Computed values

With DFT (r2SCAN), we obtain for an In atom (bonded to 5 O; to 6 O without the defect; 2.21 Å from the defect) at an O vacancy (charge 0; the missing O was bonded to 1 In, 1 Ga and 2 Zn; nearest metals Zn at 1.6 Å, Zn at 1.7 Å, In at 2.2 Å, Ga at 2.4 Å and Zn at 2.8 Å) in non-crystalline In–Ga–Zn oxide with [In]:[Ga]:[Zn] = 1:3:6 (remark: such values missed their lab check, which had only other elements; a learned potential made the glass) a quadrupole coupling C_Q of ¹¹⁵In of -275 MHz and a field-gradient asymmetry η of 0.61.